## AuTlI₄ (No. 15)
r2SCAN+rVV10 results
net magnetic moment μ: 0.00 μB/atom

## Fe2Co3NiSi2 (P-4m2)
r²SCAN results
net magnetic moment μ: 1.36 μB/atom

## MnNbSb₂ (No. 164)
r2SCAN+rVV10 results
net magnetic moment μ: 0.95 μB/atom

## Ga₂Co₆Se₇S₂ (No. 22)
r²SCAN results
net magnetic moment μ: 0.00 μB/atom

## Fr2AgBi (Cmcm)
r2SCAN+rVV10 results
net magnetic moment μ: 0.00 μB/atom

## ZnMn4O5 (I-4m2)
r2SCAN+U results
net magnetic moment μ: 0.00 μB/atom

## Li2OsNbO6 (Pc)
r²SCAN results
net magnetic moment μ: 0.00 μB/atom

## Sr4Fe3ZrO12 (P4/mbm)
r2SCAN+U results
net magnetic moment μ: 0.60 μB/atom

## BaRb₃I₅ (No. 194)
r²SCAN results
net magnetic moment μ: 0.00 μB/atom

## YbSb₂O₄Cl (No. 123)
r²SCAN results
net magnetic moment μ: 0.00 μB/atom

## MnPO₃F (No. 164)
r2SCAN+rVV10 results
net magnetic moment μ: 0.00 μB/atom

## U₁₆O₃₁ (No. 217)
r2SCAN+U results
remark: the magnetic order is undecided
net magnetic moment μ: 0.72 μB/atom

## CdHg₂F₄ (No. 129)
r²SCAN results
net magnetic moment μ: 0.00 μB/atom

## HfNi4Be4 (P42/nmc)
r²SCAN results
net magnetic moment μ: 0.00 μB/atom

## MnLa₂LiO₆ (No. 225)
r2SCAN+U results
remark: the magnetic order is undecided
net magnetic moment μ: 0.20 μB/atom

## BaAg2SiS4 (I222)
r2SCAN+rVV10 results
net magnetic moment μ: 0.00 μB/atom